Computed values

Compound	Symmetry	Functional	Remark	Formation energy [eV per atom]
Pb2TeSe	Pmc21	GGA-PBE	doubtful: it includes the strain energy of another functional's geometry	-0.45
ordered AlP0.75As0.25	Amm2, orthorhombic	r²SCAN+rVV10	doubtful: it includes the strain energy of another functional's geometry	-0.69